Simulation summary

transition-state theory on rev-vdW-DF2//r2SCAN+rVV10 gives the reaction O-HfCl(OH)2* + H2O → O-Hf(OH)3* + HCl (co-reactant's ligand exchange; following O-H* + HfCl4 → O-HfCl3* + HCl and then O-HfCl3* + H2O → O-HfCl2(OH)* + HCl and then O-HfCl2(OH)* + H2O → O-HfCl(OH)2* + HCl; the grafted Hf is bonded to one O and one OH of the surface) on α-cristobalite SiO₂(101) surface with a single-silanol density of 4.9 nm⁻² (1.63 nm² cell) (remark: r2SCAN+rVV10 missed its lab check on barriers; the products lie above the transition state; the saddle may be that of another motion) a log10 of the rate constant of crossing the barrier in s⁻¹ (from the adsorbed state, 300 °C) of 7.2 and a log10 of the rate constant of crossing the barrier in s⁻¹ (from the adsorbed state, 400 °C) of 8.0. transition-state theory on ωB97M-V//r2SCAN+rVV10 predicts that the reaction NH3(g) → NH2* + H* (dissociative adsorption) at the two atoms of one dimer (bare Ge and bare Ge) on H-terminated Si(001)-(2×1) except at the reaction site (2.36 nm² cell) (remark: r2SCAN+rVV10 missed its lab check on barriers) has a log10 of the rate constant of crossing the barrier in s⁻¹ (from the adsorbed state, 800 °C) of 6.2 and a log10 of the rate constant of crossing the barrier in s⁻¹ (from the adsorbed state, 1000 °C) of 7.2. transition-state theory on ωB97M-V//r2SCAN+rVV10 with a CCSD(T) cluster correction predicts that the reaction SiCl2(g) + H* → SiHCl2* (insertion in a surface bond) at a surface Si atom on H/Si(001)-(2×1) with ε∥ = +3.0% (2.51 nm² cell) (remark: not checked against measurements) has a log10 of the rate constant of crossing the barrier in s⁻¹ (from the adsorbed state, 800 °C) of 8.8 and a log10 of the rate constant of crossing the barrier in s⁻¹ (from the adsorbed state, 1000 °C) of 9.3. transition-state theory on HSE06-D3(BJ)//r2SCAN+rVV10 with a CCSD(T) cluster correction predicts that the reaction N-SiH2Cl* + NH2 → N-SiHCl* + NH3 (hydrogen abstraction by a radical; following N-H* + SiH2Cl2 → N-SiH2Cl* + HCl; the grafted Si is bonded to one NH of the surface) on β-Si3N4(0001) with 6.0 NH2 and 6.0 NH per nm² (1.50 nm² cell) (remark: not checked against measurements) has a log10 of the rate constant of crossing the barrier in s⁻¹ (from the adsorbed state, 300 °C) of 9.7.